First-principles data

HSE06 with spin-orbit coupling where it matters, over all directions run on Ga2Si3O9 (No. 2), carriers: electrons finished: average electron effective mass = 0.40 m0
r²SCAN, without spin-orbit coupling, over all directions run on ZnBe4S5 (No. 82) finished: average electron effective mass = 0.41 m0
r2SCAN run on Be3Ga4Si3B2N12 (No. 7) finished: average electron effective mass = 0.46 m0
r²SCAN+rVV10 run on Li6MgTe4 (No. 137) finished: average electron effective mass = 0.38 m0
r²SCAN+rVV10 run on Ga3Al2O6(AsO4) (C2/m) finished: average electron effective mass = 0.38 m0
r²SCAN+rVV10, without spin-orbit coupling, over all directions run on As4S6 (No. 227) finished: average electron effective mass = 1.01 m0
HSE06 with spin-orbit coupling where it matters, over all directions run on BeSiN2 (Pmc21) finished: average electron effective mass = 0.46 m0
r²SCAN, without spin-orbit coupling, over all directions run on LiZn2Be2AlS6 (No. 33) finished: average electron effective mass = 0.57 m0
r²SCAN+rVV10 run on Gd3NbO7 (Cmcm) finished: average electron effective mass = 1.70 m0
r2SCAN run on sodalite-type Ca4Al6O13 finished: average electron effective mass = 0.48 m0
HSE06 with spin-orbit coupling where it matters, over all directions run on BaGa4O7 (No. 149) finished: average electron effective mass = 0.33 m0
HSE06 with spin-orbit coupling where it matters, over all directions run on SrNb6O16 (Amm2) finished: average electron effective mass = 0.79 m0
r²SCAN+rVV10 run on Cm3TaO7 (Cmcm) finished: average electron effective mass = 2.64 m0
r²SCAN, without spin-orbit coupling, over all directions run on AlCrO3 (No. 161) finished: average electron effective mass = 2.98 m0
r²SCAN, without spin-orbit coupling, over all directions run on Cu2GaAlO4 (P-3m1) finished: average electron effective mass = 0.59 m0
r²SCAN+rVV10 run on Na3Pr2YO6 (No. 15) finished: average electron effective mass = 1.02 m0
HSE06 with spin-orbit coupling where it matters, over all directions run on BaSr2(AsO4)2 (No. 166) finished: average electron effective mass = 0.41 m0
r2SCAN run on kyawthuite (BiSbO4) finished: average electron effective mass = 0.80 m0
r²SCAN+rVV10 run on Sr4BiO7 (No. 4) finished: average electron effective mass = 9.50 m0
r2SCAN run on GaOF (No. 62) finished: average electron effective mass = 0.37 m0
HSE06 with spin-orbit coupling where it matters, over all directions run on Mo2Re3O2N8H5 (No. 8), carriers: electrons finished: average electron effective mass = 0.49 m0
HSE06 with spin-orbit coupling where it matters run on Sc2Ga4O9 (C2/m) finished: average electron effective mass = 0.48 m0
HSE06 with spin-orbit coupling where it matters, over all directions run on β-TeO3 finished: average electron effective mass = 0.51 m0
r²SCAN+rVV10 run on Li2TeO4 (No. 91) finished: average electron effective mass = 0.64 m0